With PBEsol, we obtain for MoNi₃Ag₄ [R3m] a ρ of 10.29 g/cm^3, a mean nearest-neighbour (NN) spacing of 2.604 Å, an a-axis length of 2.715 Å, a c lattice constant of 53.32 Å and an average of the 12 shortest interatomic distances from the Mo site of 2.807 Å.

Calculations on Zr₃NbMg₂C₂ [P3m1] with r2SCAN yield a ρ of 4.980 g/cm^3, a mean nearest-neighbour (NN) spacing of 2.498 Å, an a-axis length of 3.293 Å, a c lattice constant of 15.60 Å and an average of the 12 shortest interatomic distances from the Mg site of 3.287 Å.

With r2SCAN, we obtain for CdPb₃SSe₃ [Immm] (Imm2 configuration, 42% heteroatomic pairs) a ρ of 7.608 g/cm^3, a mean nearest-neighbour (NN) spacing of 2.881 Å, an a-axis length of 8.568 Å, a unit-cell edge length b of 8.574 Å and a c lattice constant of 11.92 Å.

As measured, V2S3 (phase not stated) has a density of 4.7 g/cm³ (288 to 298 K). Calculations on vanadium sesquisulfide (V₂S₃) [R-3c] with r2SCAN yield a ρ of 4.226 g/cm^3, a mean nearest-neighbour (NN) spacing of 2.332 Å, an a-axis length of 5.687 Å, a c lattice constant of 16.67 Å and an average of the 4 shortest interatomic distances from the S site of 2.357 Å.

Calculations on TiSn₂Se₃S₃ [R3] with r2SCAN+D3(BJ) yield a ρ of 4.813 g/cm^3, a mean nearest-neighbour (NN) spacing of 2.527 Å, an a-axis length of 6.399 Å, a c lattice constant of 18.05 Å and an average of the 6 shortest interatomic distances from the Ti site of 2.540 Å.

With HSE06, we obtain for Cs₆H₄ClF [C2/m] a ρ of 3.497 g/cm^3, a mean nearest-neighbour (NN) spacing of 3.178 Å, an a-axis length of 23.71 Å, a unit-cell edge length b of 4.565 Å, a c lattice constant of 7.971 Å and a ∠(a, c) of the conventional cell of 109.6 degrees.

Calculations on Ag2SnBiTe4 [Imma] (Imma order with 62% unlike pairs) with r2SCAN yield a ρ of 7.565 g/cm^3, a mean nearest-neighbour (NN) spacing of 3.043 Å, an a-axis length of 8.696 Å, a unit-cell edge length b of 12.31 Å and a c lattice constant of 8.642 Å.

With r2SCAN, we obtain for cubic perovskite PbVO₃ a ρ of 8.715 g/cm^3, a mean nearest-neighbour (NN) spacing of 2.100 Å, an a-axis length of 3.878 Å and an average of the 12 shortest interatomic distances from the Pb site of 2.742 Å.

With PBEsol, we obtain for CsNa₂Bi [R-3m] a ρ of 4.121 g/cm^3, a mean nearest-neighbour (NN) spacing of 3.340 Å, an a-axis length of 5.430 Å, a c lattice constant of 18.36 Å and an average of the 6 shortest interatomic distances from the Bi site of 3.208 Å.

Calculations on VZrPtS₆ [P3m1] with rev-vdW-DF2 yield a ρ of 5.048 g/cm^3, a mean nearest-neighbour (NN) spacing of 2.449 Å, an a-axis length of 3.515 Å, a c lattice constant of 16.28 Å and an average of the 6 shortest interatomic distances from the V site of 2.420 Å.

In experiments on SiN (phase not stated), the density is 3.17 g/cm³ (silicocyanogen, (Si2N2)x). Calculations on silicon mononitride (SiN) [Pnnm] with HSE06 yield a ρ of 2.812 g/cm^3, a mean nearest-neighbour (NN) spacing of 1.735 Å, an a-axis length of 4.786 Å, a unit-cell edge length b of 7.215 Å, a c lattice constant of 2.879 Å and an average of the 4 shortest interatomic distances from the Si site of 1.893 Å.

Calculations on Ca₂ScAgS₄ [P2/m] with PBEsol yield a ρ of 3.692 g/cm^3, a mean nearest-neighbour (NN) spacing of 2.659 Å, an a-axis length of 6.591 Å, a unit-cell edge length b of 3.872 Å, a c lattice constant of 6.778 Å and a ∠(a, c) of the conventional cell of 110.1 degrees.